Computed values

Formula  Space group  Case  Method  Remark  Substitution energy [eV]
BP  P63/mmc  C incorporated on the P sublattice (CP), 1 in 18  rev-vdW-DF2  -  1.4
niobium tungsten selenide (NbWSe4)  P-6m2  vanadium incorporated on the W sublattice, 1 in 4  r²SCAN  doubtful: it includes the strain energy of another functional's geometry  -0.3
Ge2STe  Cm  Sb incorporated on the Ge sublattice (SbGe) (site 1 of 2), 1 in 18  GGA-PBEsol  -  0.6
strontium hafnium tin oxide (Sr2HfSnO6)  C2/m  Pb incorporated on the Sn sublattice (PbSn), 1 in 4  GGA-PBE  doubtful: it includes the strain energy of another functional's geometry  2.8
indium telluride (InTe)  Fm-3m  Cl incorporated on the Te sublattice (ClTe), 1 in 16  RPBE  doubtful: it includes the strain energy of another functional's geometry  -0.8
Ba2ZrRuO6  P4/mmm  Ca substituting for Ba, 1 in 8  r2SCAN+rVV10  doubtful: it includes the strain energy of another functional's geometry  0.8
MgIn2HfO6  P-3m1  Bi substituting for Mg, 1 in 4  r²SCAN  -  3.2
osmium antimonide (OsSb2)  Pnnm  Ta incorporated on the Os sublattice (TaOs), 1 in 8  r²SCAN  -  1.1
SnPtS2Se2  P3m1  Nb incorporated on the Sn sublattice (NbSn), 1 in 4  PET-OMat-S+D3(BJ) (machine-learned potential)  -  -0.9
C  Fd-3m  As substituting for C, 1 in 54  GGA-PBEsol  doubtful: it includes the strain energy of another functional's geometry  10.0
C15 NbCr2  Fd-3m  Mo substituting for Cr, 1 in 16  GGA-PBE  -  0.3
scandium indium aluminum carbide (Sc6InAlC2)  P4/mmm  Ti incorporated on the Sc sublattice (TiSc) (site 3 of 3), 1 in 18  GGA-PBE  doubtful: it includes the strain energy of another functional's geometry  0.2
IrCuAl2 intermetallic  P63mc  Au incorporated on the Ir sublattice (AuIr), 1 in 8  SevenNet-l3i5 (machine-learned potential)  -  1.0
luzonite-type InGa3As4  -  Mg incorporated on the In sublattice (MgIn), 1 in 4  PET-MAD-S 1.6+D3(BJ) (machine-learned potential)  -  -0.1
BiSi2NbO8  I-4m2  N incorporated on the O sublattice (NO) (2-fold site), 1 in 24  SevenNet-0 (machine-learned potential)  -  3.6
Sn2Si3GeN8  Pm  Hf incorporated on the Sn sublattice (HfSn) (site 1 of 2), 1 in 4  PET-OMat-S (machine-learned potential)  -  -4.1